| Compound | Symmetry | System | Functional | Result |
|---|---|---|---|---|
| Cu6S8Se4Sn3Zn3 | Cm | point defect Sb_Sn, Wyckoff position 2a (0.0, 0, 0.51) | r2SCAN with HSE06 band edges | spectral width of the emission at T = 300 K (h⁺ capture, initial q = 0) 0.19 eV |
| inverse spinel magnesium gallate | P4122 | point defect N_O, 8d site (0.26, 0.49, 0.99), growth conditions most favorable to the defect | r2SCAN with HSE06 band edges | formation energy for E_F in the middle of the band gap 2.54 eV |
| Be2N3P | Cmc21 | point defect C_N, Wyckoff position 4a (0, 0.35, 0.86) | r2SCAN with HSE06 band edges | number of unpaired spins in charge state 0 1; number of unpaired spins in charge state -1 0.00 |
| tetragonal silicon disulfide | I-42d | point defect Va_S | r2SCAN with HSE06 band edges | ε(+2/0) − E_v 1.17 eV; E_c − ε(+2/0) 3.04 eV; ε(0/-1) − E_v 3.37 eV; E_c − ε(0/-1) 0.83 eV; ε(-1/-2) − E_v 3.75 eV; E_c − ε(-1/-2) 0.46 eV |